Simulation summary

transition-state theory on optB88-vdW//r2SCAN+rVV10 predicts that the reaction Hf(NMe2)4 → Hf(NMe2)3* + NMe2* (Hf(NMe2)4 = tetrakis(dimethylamido)hafnium) at a full inhibitor layer of bis(dimethylamino)dimethylsilane (bound by SiMe2(NMe2)2 → SiC6H17N2* + ½ H2; 1.9 per nm²) on bare ruthenium(0001) (cell footprint 1.57 nm², gas pressure set to 10 Pa) (remark: not checked against measurements; from a constrained structure, not a true saddle; the inhibitors move aside, over an unknown barrier; with estimated vibrations) has a base-10 logarithm of the unimolecular rate constant from the adsorbed state in s⁻¹ at 250 °C of -15.2.